Relaxed structures from a DFT study of an O vacancy near the interface of amorphous Al2O3 on ZnO(11-20)

They can include metastable forms and reference structures, such as a clean host or a free molecule. Learned potentials proposed many of the starting structures, and made any amorphous part.

A periodic cell (Al50O138Zn64, charge +2), relaxed in HSE06:
252
Lattice="11.2082 0 0 0 10.4233 0 0 0 24.4161" pbc="T T T"
Zn 7.571 2.505 0.303
O 7.626 4.726 0.474
O 3.901 7.163 0.515
O 9.648 1.742 0.574
Zn 3.782 5.166 0.625
O 7.542 10.068 0.574
Zn 9.539 10.191 0.601
O 3.771 2.07 0.839
Zn 1.861 2.625 0.81
O 1.829 4.617 0.759
O 9.452 7.311 0.83
Zn 1.949 7.915 0.766
Zn 7.613 7.971 0.823
O 1.963 9.819 0.775
Zn 3.711 0.062 0.936
Zn 9.388 5.337 1.094
O 6.749 2.118 2.14
O 4.766 4.649 2.244
Zn 6.652 5.214 2.155
Zn 6.708 0.137 2.304
Zn 10.361 2.495 2.278
O 6.68 7.193 2.324
Zn 4.82 7.811 2.258
O 4.867 9.805 2.32
O 10.374 9.792 2.331
O 1.04 1.96 2.389
Zn 4.876 2.682 2.383
O 10.418 4.498 2.427
O 1.109 7.184 2.427
Zn 10.481 7.848 2.444
Zn 1.038 10.396 2.357
Zn 1.046 5.234 2.498
O 7.584 4.608 3.817
O 3.922 1.967 3.927
O 9.467 1.958 3.925
Zn 7.622 2.63 3.857
Zn 3.901 5.225 3.94
O 3.915 7.201 3.894
O 7.601 9.795 3.873
Zn 2.04 2.568 3.987
O 2.051 4.55 3.999
Zn 9.455 5.176 4.05
O 9.483 7.154 3.982
Zn 2.052 7.83 4.027
Zn 7.614 7.806 3.955
O 2.031 9.8 3.969
Zn 3.904 10.403 3.967
Zn 9.469 10.405 3.973
O 6.715 1.96 5.481
Zn 10.435 2.555 5.548
O 4.832 4.564 5.537
Zn 6.699 5.186 5.502
Zn 6.709 10.399 5.54
O 1.097 1.942 5.583
Zn 4.846 2.583 5.564
O 10.442 4.536 5.595
Zn 1.101 5.172 5.626
O 1.104 7.151 5.61
O 6.706 7.162 5.567
Zn 4.841 7.789 5.555
Zn 10.441 7.776 5.6
O 4.844 9.766 5.554
O 10.427 9.756 5.563
Zn 1.087 10.387 5.595
Zn 7.652 2.548 7.125
O 7.64 4.53 7.102
O 7.646 9.742 7.137
O 3.917 1.935 7.162
O 9.515 1.913 7.164
Zn 2.047 2.557 7.196
O 2.046 4.535 7.22
Zn 9.511 5.146 7.23
Zn 3.909 5.168 7.183
O 3.918 7.146 7.172
O 9.513 7.125 7.203
Zn 2.048 7.766 7.235
Zn 7.647 7.764 7.196
O 2.038 9.744 7.188
Zn 3.905 10.376 7.177
Zn 9.513 10.357 7.217
Zn 6.712 5.148 8.726
O 1.131 1.92 8.82
O 6.738 1.905 8.754
Zn 10.46 2.512 8.778
Zn 4.879 2.553 8.767
O 4.842 4.533 8.8
O 10.459 4.491 8.823
O 6.729 7.125 8.832
Zn 10.472 7.741 8.804
Zn 4.86 7.763 8.794
O 4.854 9.739 8.774
O 10.454 9.718 8.83
Zn 6.728 10.345 8.777
Zn 1.107 10.36 8.812
Zn 1.115 5.133 8.855
O 1.133 7.116 8.865
O 7.658 4.494 10.302
O 9.541 1.823 10.391
O 3.978 1.938 10.393
Zn 7.688 2.515 10.352
Zn 2.114 2.559 10.393
Zn 3.924 5.14 10.434
O 3.966 7.121 10.429
O 9.557 7.072 10.409
Zn 7.688 7.707 10.442
O 2.053 9.707 10.391
O 7.676 9.674 10.356
Zn 3.909 10.371 10.378
O 2.046 4.542 10.482
Zn 9.532 5.081 10.461
Zn 2.099 7.74 10.453
Zn 9.549 10.251 10.511
Zn 10.556 2.381 11.939
O 1.232 1.801 12.034
O 6.786 1.844 12.045
Zn 6.797 5.094 11.979
O 4.909 9.743 11.961
Zn 6.802 10.235 12.046
Zn 4.881 2.506 12.063
O 10.535 4.354 12.053
O 4.9 4.526 12.099
Zn 10.472 7.626 12.054
Zn 4.878 7.746 12.068
Zn 1.189 10.223 12.102
Zn 1.162 5.12 12.213
O 6.74 7.081 12.233
O 1.224 7.169 12.242
O 10.508 9.612 12.177
O 8.012 4.139 13.096
O 9.235 6.53 13.188
O 8.055 9.294 13.201
O 2.627 9.434 13.239
O 3.668 1.618 13.346
O 9.311 1.536 13.411
Al 7.764 2.46 13.42
O 2.478 4.17 13.361
O 3.76 6.791 13.412
Al 2.107 2.425 13.501
Al 4.122 10.342 13.531
Al 9.663 4.846 13.586
Al 4 5.03 13.611
Al 7.869 7.582 13.558
Al 2.296 7.763 13.589
Al 9.61 9.962 13.857
O 0.656 2.852 14.408
O 0.223 5.531 14.366
O 5.479 10.021 14.525
O 11.111 0.292 14.581
O 6.836 1.998 14.839
Al 10.424 1.969 14.814
O 9.985 8.369 14.775
O 4.877 4.164 14.863
O 9.537 3.717 14.985
Al 11.147 7.069 15.133
O 1.371 8.121 15.105
O 7.561 7.37 15.327
Al 6.796 0.26 15.387
Al 1.284 4.334 15.375
O 8.563 10.324 15.547
Al 1.021 9.88 15.646
O 2.76 5.569 15.681
O 2.45 0.366 15.794
Al 6.126 3.204 15.939
O 2.415 3.071 16.114
O 6.811 4.862 16.249
Al 9.007 7.961 16.226
Al 3.772 4.154 16.291
Al 6.369 6.565 16.392
O 4.998 7.683 16.355
O 10.059 1.894 16.574
O 10.282 6.746 16.637
Al 9.889 3.663 16.679
Al 3.156 1.54 16.896
O 4.666 2.674 16.947
O 0.261 4.441 16.913
Al 3.44 6.735 16.983
O 6.389 0.063 17.091
Al 9.437 0.271 17.084
O 11.085 9.847 17.166
O 7.228 2.761 17.39
O 4.456 5.33 17.546
Al 5.033 9.127 17.613
O 8.686 8.798 17.728
O 1.727 6.799 17.753
O 4.012 0.102 17.879
Al 7.304 4.579 17.928
Al 0.13 5.981 17.987
O 7.131 6.548 18.034
O 9.088 4.439 18.085
Al 6.999 1.27 18.251
O 3.851 7.921 18.399
O 2.215 1.573 18.542
O 8.689 0.773 18.681
Al 0.031 9.152 18.749
Al 7.53 8.057 18.849
O 2.648 4.201 18.983
Al 4.422 4.465 19.084
O 10.779 7.472 19.058
Al 2.935 0.12 19.22
Al 1.358 2.971 19.162
Al 2.354 7.641 19.165
O 6.127 9.096 19.16
O 10.884 2.29 19.309
O 6.205 4.167 19.308
O 1.686 9.282 19.322
Al 9.972 3.811 19.478
O 0.126 4.871 19.509
O 6.367 1.479 19.991
Al 9.635 1.298 20.133
O 8.697 2.943 20.341
O 10.335 9.712 20.282
O 2.147 6.646 20.523
O 8.146 7.741 20.492
Al 9.894 7.841 20.502
Al 5.757 10.247 20.472
Al 6.975 3.176 20.587
Al 2.279 4.816 20.735
O 3.959 10.298 20.699
O 4.129 4.698 20.828
O 1.651 3.067 20.93
O 11.003 7.576 21.806
O 6.662 9.612 21.85
O 10.115 1.179 21.924
O 6.82 4.395 21.903
O 1.372 0.184 22.051
Al 5.204 5.079 22.133
Al 7.052 7.739 22.146
Al 10.905 9.985 22.055
Al 1.647 1.982 22.248
O 5.402 6.833 22.156
Al 1.573 7.083 22.178
O 1.795 5.272 22.413
Al 3.137 10.112 22.353
O 2.885 8.279 22.554
O 3.295 1.582 22.714
O 8.384 6.689 22.806
O 8.677 3.185 23.075
Al 8.229 4.877 23.153
Al 10.095 2.288 23.363
Al 4.534 7.921 23.421
O 10.103 9.203 23.414
O 0.639 2.735 23.518
O 4.594 4.159 23.528
Al 10.162 7.296 23.53
O 6.1 1.543 23.613
O 4.498 9.798 23.57
Al 6.335 10.138 23.599
Al 4.546 2.382 23.678
O 10.227 5.246 23.659
Al 0.787 5.082 23.806
O 6.353 8.231 23.817
O 0.805 6.968 23.926

A periodic cell (Al50O138Zn64, charge +1, net moment 1 μB), relaxed in HSE06:
252
Lattice="11.2082 0 0 0 10.4233 0 0 0 24.4161" pbc="T T T"
Zn 7.577 2.056 0.26
O 7.583 5.217 0.437
O 7.578 10.379 0.417
O 3.954 7.141 0.506
Zn 9.589 10.278 0.524
O 9.854 1.813 0.566
Zn 3.854 5.143 0.632
Zn 7.575 7.325 0.633
O 9.55 7.266 0.699
Zn 1.948 7.835 0.707
O 3.834 2.019 0.806
Zn 1.933 2.577 0.826
O 1.94 4.608 0.802
O 1.999 9.74 0.786
Zn 3.74 0.015 0.887
Zn 9.524 5.248 0.931
O 6.78 2.076 2.14
Zn 6.754 0.044 2.233
Zn 6.669 5.158 2.236
Zn 10.433 2.507 2.29
O 4.8 4.599 2.262
O 6.682 7.166 2.35
Zn 4.839 7.799 2.253
O 4.896 9.787 2.3
O 10.378 9.778 2.27
Zn 1.058 10.369 2.333
O 1.111 1.933 2.42
Zn 4.909 2.624 2.362
O 10.437 4.516 2.419
O 1.117 7.177 2.408
Zn 10.475 7.829 2.372
Zn 1.081 5.226 2.48
Zn 7.661 2.582 3.846
O 7.622 4.567 3.848
O 9.519 1.947 3.929
O 3.958 1.951 3.933
Zn 3.917 5.206 3.939
O 3.926 7.185 3.889
O 9.508 7.16 3.948
Zn 7.638 7.809 3.932
O 7.63 9.796 3.85
Zn 3.925 10.388 3.945
Zn 9.509 10.392 3.935
Zn 2.078 2.559 4.011
O 2.066 4.544 4.01
Zn 9.487 5.18 4.028
Zn 2.059 7.819 4.006
O 2.049 9.79 3.969
O 6.749 1.952 5.489
O 4.855 4.559 5.543
Zn 6.725 5.18 5.514
Zn 4.859 7.777 5.545
O 4.865 9.757 5.543
Zn 6.732 10.39 5.521
O 1.125 1.942 5.612
Zn 4.878 2.576 5.566
Zn 10.461 2.555 5.561
O 10.455 4.539 5.597
Zn 1.117 5.17 5.63
O 1.12 7.152 5.608
O 6.732 7.159 5.558
Zn 10.455 7.774 5.581
O 10.444 9.757 5.551
Zn 1.109 10.385 5.593
Zn 7.677 2.546 7.136
O 7.659 4.531 7.12
O 7.662 9.745 7.131
O 3.943 1.936 7.169
O 9.544 1.917 7.186
Zn 2.069 2.556 7.233
O 2.059 4.537 7.232
Zn 9.53 5.149 7.236
Zn 3.925 5.166 7.183
O 3.933 7.147 7.169
O 9.532 7.132 7.198
Zn 2.058 7.767 7.237
Zn 7.661 7.765 7.194
O 2.052 9.748 7.198
Zn 3.924 10.374 7.165
Zn 9.533 10.358 7.213
Zn 6.728 5.152 8.743
O 6.762 1.912 8.77
Zn 10.481 2.516 8.814
Zn 4.896 2.553 8.783
O 4.856 4.537 8.805
O 10.466 4.5 8.841
O 6.742 7.133 8.836
Zn 10.478 7.747 8.813
Zn 4.869 7.765 8.798
O 4.868 9.742 8.768
O 10.461 9.726 8.84
Zn 6.746 10.35 8.777
Zn 1.117 10.368 8.826
O 1.156 1.929 8.865
Zn 1.125 5.134 8.868
O 1.143 7.122 8.87
O 7.668 4.499 10.32
O 9.579 1.84 10.44
O 3.985 1.94 10.403
Zn 7.718 2.517 10.376
Zn 3.921 5.143 10.43
O 3.962 7.126 10.428
O 9.563 7.082 10.422
O 2.05 9.718 10.411
O 7.694 9.689 10.358
Zn 3.907 10.375 10.368
Zn 2.113 2.547 10.485
O 2.047 4.541 10.496
Zn 9.543 5.087 10.492
Zn 7.694 7.723 10.457
Zn 2.09 7.751 10.475
Zn 9.572 10.266 10.541
O 4.919 9.75 11.939
Zn 10.602 2.392 12.017
Zn 6.803 5.106 11.995
O 1.279 1.812 12.145
O 6.786 1.857 12.052
Zn 4.873 2.503 12.081
O 10.518 4.371 12.09
O 4.9 4.529 12.093
Zn 10.459 7.639 12.085
Zn 4.865 7.754 12.074
Zn 6.809 10.248 12.052
Zn 1.199 10.253 12.15
Zn 1.152 5.111 12.224
O 6.731 7.092 12.236
O 10.516 9.625 12.212
O 1.215 7.17 12.254
O 8.002 4.157 13.132
O 9.218 6.543 13.215
O 8.06 9.296 13.188
O 2.654 9.425 13.231
O 3.698 1.625 13.389
O 9.283 1.563 13.436
Al 7.738 2.481 13.444
O 2.459 4.191 13.384
O 3.745 6.796 13.42
Al 4.138 10.343 13.512
Al 9.649 4.855 13.648
Al 3.993 5.036 13.585
Al 7.85 7.596 13.579
Al 2.278 7.774 13.608
Al 2.144 2.434 13.721
Al 9.578 9.984 13.9
O 0.56 2.908 14.386
O 0.18 5.567 14.383
O 5.502 10.02 14.492
O 11.071 0.306 14.633
O 6.76 2.048 14.841
O 9.93 8.39 14.828
Al 10.373 1.989 14.856
O 4.857 4.218 14.873
O 9.497 3.747 15.08
O 1.334 8.152 15.109
Al 11.112 7.104 15.156
O 7.506 7.392 15.336
Al 6.764 0.311 15.392
Al 1.233 4.375 15.35
O 8.521 10.401 15.538
O 2.681 5.597 15.719
Al 0.947 9.891 15.739
O 2.385 0.389 15.788
O 2.468 3.031 15.845
Al 6.101 3.272 15.962
Al 3.723 4.215 16.272
O 6.789 4.916 16.255
Al 8.955 7.919 16.267
Al 6.293 6.603 16.414
O 4.941 7.75 16.351
O 10.076 1.877 16.61
O 10.252 6.733 16.649
Al 9.91 3.63 16.784
Al 3.111 1.558 16.89
O 0.3 4.42 16.942
O 4.598 2.792 17.043
Al 3.385 6.796 16.994
O 6.311 0.137 17.079
Al 9.403 0.26 17.107
O 11.033 9.806 17.25
O 7.217 2.815 17.368
O 4.457 5.419 17.502
Al 4.984 9.18 17.613
O 1.669 6.859 17.747
O 8.653 8.858 17.711
O 3.94 0.151 17.881
Al 7.332 4.645 17.922
Al 0.108 6.01 17.992
O 7.141 6.613 18.01
O 9.106 4.513 18.121
Al 6.975 1.324 18.232
O 3.778 7.997 18.388
O 2.096 1.603 18.466
O 8.637 0.846 18.652
O 2.644 4.194 18.846
Al 7.54 8.107 18.869
Al 11.032 9.147 18.919
Al 4.418 4.421 18.971
Al 1.27 3.048 19.08
O 10.622 7.428 19.138
O 6.102 9.121 19.123
Al 2.807 0.144 19.195
Al 2.283 7.704 19.16
O 10.781 2.513 19.258
O 6.199 4.207 19.262
O 1.565 9.299 19.348
O 0.248 4.922 19.512
Al 9.903 4.048 19.664
O 6.281 1.508 19.948
Al 9.648 1.425 20.085
O 10.34 10.121 20.262
O 8.625 2.976 20.378
Al 5.692 10.267 20.425
Al 6.906 3.18 20.545
O 2.15 6.667 20.492
O 8.103 7.675 20.49
Al 2.247 4.828 20.625
Al 9.739 6.875 20.6
O 3.891 10.275 20.648
O 4.098 4.694 20.718
O 1.667 3.068 20.846
O 10.954 7.377 21.774
O 6.613 9.582 21.771
O 6.708 4.392 21.864
O 1.374 0.203 22.019
O 10.243 1.53 21.987
Al 10.844 10.268 21.984
Al 5.095 5.081 22.067
Al 7.082 7.732 22.069
Al 1.658 1.994 22.185
O 5.404 6.822 22.176
Al 1.547 7.023 22.151
Al 3.108 10.089 22.319
O 1.884 5.245 22.364
O 2.843 8.243 22.578
O 3.302 1.545 22.656
O 8.486 6.585 22.696
Al 7.98 4.818 23.126
O 8.417 3.135 23.293
O 10.172 9.31 23.312
O 6.02 1.502 23.422
Al 10.146 2.706 23.446
Al 4.538 7.903 23.399
O 4.553 4.15 23.483
Al 10.256 7.497 23.459
O 4.511 9.737 23.529
Al 6.346 10.131 23.503
Al 4.525 2.366 23.605
O 0.88 2.797 23.55
O 10.391 4.585 23.702
Al 0.933 4.857 23.761
O 6.479 8.246 23.788
O 0.751 6.834 23.905

A periodic cell (Al50O138Zn64), relaxed in HSE06:
252
Lattice="11.2082 0 0 0 10.4233 0 0 0 24.4161" pbc="T T T"
Zn 7.56 2.4 0.276
O 7.597 4.815 0.438
O 3.915 7.146 0.512
O 7.582 10.075 0.519
Zn 9.587 10.351 0.509
O 9.738 1.883 0.554
Zn 3.832 5.147 0.615
O 9.504 7.296 0.725
Zn 1.915 7.851 0.665
O 3.799 2.035 0.832
Zn 1.903 2.594 0.801
O 1.914 4.622 0.78
Zn 7.653 7.937 0.763
O 1.976 9.755 0.799
Zn 3.72 0.025 0.883
Zn 9.441 5.287 0.932
O 6.781 2.099 2.135
Zn 6.694 5.234 2.131
O 4.81 4.641 2.248
Zn 4.832 7.81 2.225
Zn 6.735 0.108 2.256
Zn 10.4 2.562 2.27
O 6.71 7.227 2.306
O 4.884 9.806 2.301
O 10.364 9.816 2.269
Zn 1.044 10.396 2.339
O 1.072 1.964 2.406
Zn 4.904 2.668 2.355
O 10.418 4.564 2.416
O 1.111 7.205 2.404
Zn 10.477 7.86 2.367
Zn 1.063 5.252 2.454
Zn 7.65 2.643 3.841
O 7.599 4.624 3.821
Zn 9.497 0.004 3.932
O 3.95 1.981 3.927
O 9.503 1.986 3.924
Zn 3.92 5.23 3.92
O 3.932 7.212 3.882
Zn 7.628 7.833 3.94
O 7.62 9.823 3.867
Zn 3.92 10.414 3.939
Zn 2.063 2.587 3.988
O 2.061 4.572 3.991
Zn 9.472 5.217 4.02
O 9.502 7.2 3.954
Zn 2.06 7.843 3.992
O 2.042 9.818 3.973
O 6.743 1.986 5.486
O 4.845 4.584 5.538
Zn 6.717 5.202 5.5
Zn 4.851 7.804 5.542
O 4.858 9.786 5.545
Zn 6.727 10.421 5.532
O 1.122 1.971 5.604
Zn 4.868 2.601 5.562
Zn 10.454 2.582 5.555
O 10.447 4.568 5.592
Zn 1.114 5.193 5.615
O 1.121 7.177 5.602
O 6.724 7.184 5.564
Zn 10.454 7.803 5.582
O 10.437 9.788 5.553
Zn 1.104 10.412 5.595
Zn 7.675 2.569 7.138
O 7.652 4.555 7.115
O 7.658 9.765 7.14
O 9.544 1.94 7.187
O 3.94 1.955 7.17
Zn 2.064 2.575 7.232
O 2.053 4.558 7.223
Zn 3.921 5.185 7.184
Zn 9.528 5.168 7.238
O 3.931 7.167 7.17
O 9.531 7.153 7.199
Zn 2.054 7.784 7.237
Zn 7.658 7.783 7.202
O 2.046 9.767 7.199
Zn 3.919 10.393 7.171
Zn 9.531 10.378 7.221
O 6.767 1.925 8.773
Zn 10.482 2.526 8.824
Zn 4.898 2.564 8.788
O 4.855 4.549 8.804
O 10.462 4.511 8.842
Zn 6.73 5.161 8.752
O 6.743 7.144 8.845
Zn 4.869 7.775 8.804
Zn 10.475 7.757 8.824
O 10.458 9.737 8.846
O 4.867 9.754 8.77
Zn 1.114 10.38 8.835
Zn 6.747 10.36 8.794
O 1.159 1.942 8.867
Zn 1.125 5.141 8.871
O 1.141 7.131 8.868
O 7.668 4.498 10.328
O 3.993 1.943 10.405
Zn 7.728 2.514 10.389
Zn 3.924 5.142 10.443
O 3.963 7.126 10.43
O 9.561 7.079 10.427
O 2.049 9.72 10.412
O 7.695 9.692 10.37
Zn 3.906 10.377 10.378
O 9.591 1.841 10.451
Zn 2.117 2.544 10.507
O 2.05 4.539 10.492
Zn 9.546 5.083 10.51
Zn 7.692 7.724 10.48
Zn 2.09 7.753 10.48
Zn 9.575 10.265 10.563
O 4.924 9.737 11.935
Zn 10.625 2.378 12.043
Zn 6.812 5.092 12.019
O 6.794 1.847 12.056
Zn 4.882 2.501 12.091
O 10.523 4.36 12.097
O 4.904 4.526 12.101
Zn 10.455 7.622 12.1
Zn 4.87 7.743 12.084
Zn 6.811 10.235 12.082
O 1.3 1.798 12.159
Zn 1.157 5.094 12.233
O 6.735 7.077 12.249
O 1.215 7.158 12.245
O 10.519 9.606 12.222
Zn 1.199 10.248 12.167
O 8.017 4.136 13.144
O 9.219 6.515 13.222
O 8.07 9.264 13.19
O 2.666 9.406 13.218
O 9.291 1.546 13.438
O 3.718 1.609 13.386
O 2.468 4.179 13.382
O 3.741 6.786 13.42
Al 7.75 2.461 13.454
Al 4.145 10.328 13.516
Al 3.997 5.03 13.606
Al 7.855 7.57 13.609
Al 2.275 7.762 13.601
Al 9.662 4.828 13.675
Al 2.176 2.418 13.784
Al 9.571 9.955 13.93
O 0.555 2.893 14.368
O 0.193 5.557 14.378
O 5.527 10.007 14.472
O 11.074 0.277 14.634
O 6.769 2.03 14.842
Al 10.377 1.97 14.866
O 4.886 4.231 14.881
O 9.901 8.353 14.858
O 9.516 3.718 15.112
O 1.327 8.138 15.094
Al 11.112 7.088 15.167
Al 1.247 4.359 15.335
Al 6.766 0.299 15.407
O 7.491 7.34 15.353
O 8.523 10.4 15.534
O 2.399 0.368 15.743
O 2.703 5.562 15.724
Al 0.952 9.871 15.747
O 2.499 2.99 15.763
Al 6.127 3.252 15.975
Al 3.738 4.176 16.287
O 6.839 4.879 16.271
O 4.947 7.742 16.347
Al 8.939 7.823 16.308
Al 6.265 6.541 16.451
O 10.115 1.829 16.617
O 10.273 6.679 16.653
Al 9.957 3.578 16.833
Al 3.135 1.52 16.867
O 0.35 4.377 16.925
O 4.62 2.723 16.97
Al 3.41 6.776 16.993
O 6.312 0.111 17.089
Al 9.419 0.211 17.102
O 11.047 9.756 17.245
O 7.239 2.782 17.38
O 4.539 5.42 17.464
Al 5 9.151 17.632
O 1.698 6.856 17.723
O 8.673 8.816 17.722
O 3.926 0.107 17.87
Al 7.399 4.608 17.938
Al 0.15 5.972 18
O 7.17 6.598 18.013
O 9.17 4.499 18.129
Al 6.995 1.296 18.248
O 2.084 1.589 18.411
O 3.814 7.951 18.407
O 8.653 0.799 18.629
O 2.743 4.135 18.731
Al 7.564 8.076 18.909
Al 11.021 9.085 18.925
Al 1.28 3.072 19.025
Al 4.456 4.47 18.985
O 10.651 7.358 19.145
Al 2.294 7.706 19.145
O 6.12 9.102 19.14
Al 2.791 0.152 19.187
O 10.787 2.559 19.264
O 6.215 4.197 19.256
O 1.567 9.291 19.328
O 0.455 4.844 19.456
Al 9.914 4.154 19.797
O 6.268 1.487 19.947
Al 9.67 1.437 20.039
O 10.35 10.112 20.236
O 8.604 2.906 20.31
Al 5.695 10.251 20.436
Al 6.924 3.167 20.544
O 2.143 6.692 20.487
O 8.092 7.64 20.534
Al 2.179 4.841 20.562
Al 9.717 6.678 20.605
O 3.886 10.266 20.642
O 4.056 4.743 20.7
O 1.746 3.034 20.796
O 10.906 7.405 21.767
O 6.605 9.6 21.807
O 6.673 4.38 21.855
O 1.382 0.191 22.005
O 10.297 1.518 21.961
Al 10.846 10.243 21.956
Al 5.066 5.073 22.054
Al 1.489 7.028 22.127
Al 7.061 7.698 22.09
Al 1.661 1.991 22.153
O 5.362 6.812 22.153
O 1.795 5.242 22.322
Al 3.098 10.08 22.31
O 2.805 8.235 22.596
O 3.31 1.54 22.667
O 8.435 6.603 22.807
O 8.435 3.081 23.075
Al 8.026 4.792 23.061
O 10.156 9.334 23.325
Al 10.137 2.703 23.384
Al 10.19 7.505 23.441
Al 4.511 7.891 23.392
O 0.863 2.789 23.525
O 4.527 4.134 23.477
O 4.479 9.742 23.532
Al 6.326 10.104 23.549
O 6.048 1.483 23.623
Al 4.521 2.353 23.638
O 10.35 4.569 23.742
Al 0.882 4.876 23.747
O 6.38 8.207 23.779
O 0.694 6.833 23.907
